At the r2SCAN meta-GGA level, ZnO (P63mc) (wurtzite structure, in shear on (10-10) along [0001], other stresses relaxed) (remark: not checked against measurements; in r2SCAN an instability sets in before the peak) shows an engineering shear strain γ<sub>m</sub> corresponding to the stress maximum of 32.6 %.